Computed values

wurtzite beryllium oxide, RTA solution of the Boltzmann transport equation at 300 K / PBEsol (partly with r2SCAN force constants) + Boltzmann transport (3- and 4-phonon and isotope scattering) / phonon frequency (below which 10% of the heat is carried): 2.5 THz / phonon frequency (below which 50% of the heat is carried): 10 THz / phonon frequency (below which 90% of the heat is carried): 16 THz
gas-phase reaction Ru(chd)(CO)2 + SiH3NHSiH3 → RuH(N(SiH3)2)(chd)(CO)2, second reactant: a molecular model of an imide bridge; surface modeled: silicon nitride; chd: 1,3-cyclohexadiene / PBE0-D3(BJ)//ωB97X-D3(BJ) (remark: not checked against measurements; the new group bends back onto the metal, which a surface may not allow; a species has a lower, rearranged form) / reaction enthalpy at 298 K: -13.6 kJ/mol
tungsten carbide (WC) (#187), vacancy-mediated migration of cobalt, replacing carbon, with a carbon-site vacancy as its partner / r²SCAN (remark: not checked against measurements) / solute-vacancy binding energy (positive if they attract): 1.01 eV
polar orthorhombic ZrO2 (No. 29) with La on 6.25% of cation sites, filling adjacent cation planes perpendicular to the b axis one after another, and compensating vacancies on 1.56% of O sites, fully relaxed Zr30La2O63 supercell / GGA-PBEsol (remark: not checked against measurements) / theoretical band gap (counting any defect levels): 3.43 eV
amorphous Ga-Zn mixed oxide with a molar Ga-to-Zn ratio of 1:2, Zn atom (bonded to 4 O; 3.96 Å from the defect) at interstitial H (charge -1; as a hydroxyl; nearest metals Zn at 2.5 Å, Zn at 2.7 Å, Zn at 2.8 Å, Ga at 2.9 Å and Ga at 3.0 Å) / LAK on r2SCAN geometries (remark: such values missed their lab check; a learned potential made the glass; it may ionize in a larger cell; metals trap two of the electrons, and in HSE06 such forms are almost never as stable as charge +1) / quadrupole coupling C_Q of ⁶⁷Zn: 19.2 MHz
the reactant complex of the gas-phase oxygen transfer Ru(chd)(CO)2 + N2O → RuO(chd)(CO)2 + N2, singlet; chd: 1,3-cyclohexadiene / ωB97X-D3(BJ) / entropy at 298 K and 1 bar relative to the separated reactants: -150.5 J/(mol K) / Ru-N distance (additional bond between the two reactants): 2.14 Å / Ru-N Mayer bond order (additional bond between the two reactants): 0.19 / total Hirshfeld charge on the first reactant's atoms: -0.05 e
hydroxylated monoclinic ZrO2(-111) with 4.5 bridging OH nm⁻², reaction [C2H3O2]* + MoCl5 → Cl* + [C2H3O2]MoCl4* at a full inhibitor layer of acetic acid (bound by AcOH + OH* → C2H3O2* + H2O; 4.5 per nm²), surface cell area 1.33 nm² / rev-vdW-DF2//r2SCAN+rVV10 (remark: not checked against measurements; in the adsorbed product the ligand only bridges to the surface; other bonds change too) / reaction energy (from the separated reactants to the adsorbed products): -0.69 eV
reaction Rh(acac)(CO)2* → Rh(CO)2* + acac* on Rh(111) precovered with 1.3 acac per nm², 1.57 nm² cell, acac: acetylacetonate / rev-vdW-DF2 (remark: this method missed its lab check on clean surfaces' barriers) / activation barrier from the adsorbed reactant: 1.20 eV / energy of the transition state relative to the gas-phase reactant: -2.01 eV / energy of the transition state less that on the clean surface, both relative to the gas: 0.31 eV
clean TiN (100) facet, reaction Ru(tmm)(CO)3 → Ru(tmm)(CO)2* + CO* (Ru(tmm)(CO)3 = tricarbonyl(trimethylenemethane)ruthenium) at a full inhibitor layer of trimethoxy(propyl)silane (bound by Si(nPr)(OMe)3 → SiC5H13O2* + CH3O*; 1.7 per nm²), less one molecule per cell,, in-plane cell area 1.78 nm², pressure of the gas 10 Pa / transition-state theory on rev-vdW-DF2//r2SCAN+rVV10 (remark: not checked against measurements; the product can fall back, so it assumes a further step that takes 1 s; with estimated vibrations) / log10 of the net rate per site in s⁻¹, ignoring competing reactions (150 °C): -8.2 / log10 of the net rate per site in s⁻¹, ignoring competing reactions (250 °C): -9.2 / log10 of the net rate per site in s⁻¹, ignoring competing reactions (350 °C): -9.9
α-cristobalite SiO2 (101) with silanol number αOH = 4.9 nm⁻² (single silanols), O atom (in Cl2OV; bonded to V; accepting an H bond from O) of the adsorbed product of the step O-H* + VOCl3 → O-VOCl2* + HCl, adsorption density 0.61 nm⁻² / PBEsol ΔSCF on r2SCAN+rVV10 geometries (remark: its lab check passed, but had no case like this; the product may have lower forms) / core-level O 1s binding energy (from the vacuum level of the adsorbate-free surface, calibrated to one measured line): 537.72 eV / core-level O 1s binding-energy shift (relative to the substrate's own line): -0.23 eV
bare Cu(111) slab, reaction C2H3O2* + H2 → AcOH + H* at a full inhibitor layer of acetic acid (bound by AcOH → C2H3O2* + ½ H2; 6.7 per nm²), in-plane cell area 1.48 nm², pressure of the gas 10 Pa / transition-state theory on r2SCAN+rVV10 (remark: this method missed its lab check on layers' densities and losses; other bonds change too) / Arrhenius activation energy of desorption of the gaseous product (250 °C): 0.63 eV / log10 of the prefactor of desorption of the gaseous product in s⁻¹ (250 °C): 17.5 / log10 of the rate constant of desorption of the gaseous product in s⁻¹ (250 °C): 11.4
SiH3OC(CH3)(CHC(CH3)(O))* → SiH2OC(CH3)(CHC(CH3)(O))* + H* on Ru(0001) / optB88-vdW//rev-vdW-DF2 (remark: the same calculation in rev-vdW-DF2 missed its lab check; it probably has a faster way to split; no saddle, as the path falls straight to the products; a reactant or product has no intact minimum) / energy of the proposed path's top relative to the gas-phase reactant: -3.93 eV
dmbd adsorbed on Ru/Si-terminated CsCl-type RuSi(110), dmbd: 2,3-dimethylbutadiene / optB88-vdW//rev-vdW-DF2 (remark: the same calculation in rev-vdW-DF2 missed its lab check on binding energies) / harmonic free energy of adsorption at 10 Pa (200 °C): 0.05 eV / harmonic free energy of adsorption at 10 Pa (300 °C): 0.34 eV / harmonic free energy of adsorption at 10 Pa (400 °C): 0.64 eV
gaseous GaMe2, name: dimethylgallium / ωB97X-D3(BJ) / Ga-C distance (center to ligand): 1.995 Å / C-Ga-C angle: 118 degrees
α-aluminum oxide, (Ge_Al + V_Al) complex, defect charge -1, electron spin 1/2, point symmetry ~C1 / DD-PBE0 on HSE06 geometries / net spin on all the Al atoms: -0.02 electrons / net spin on all the Ge atoms: 0.00 electrons / net spin on all the O atoms: 1.02 electrons
AlH2F on Ir(111) / rev-vdW-DF2 (remark: this method missed its lab check on binding energies; a bond is so stretched that an adsorbate may be little more than its pieces) / harmonic free energy of adsorption at 10 Pa (200 °C): -2.75 eV / harmonic free energy of adsorption at 10 Pa (300 °C): -2.50 eV / harmonic free energy of adsorption at 10 Pa (400 °C): -2.25 eV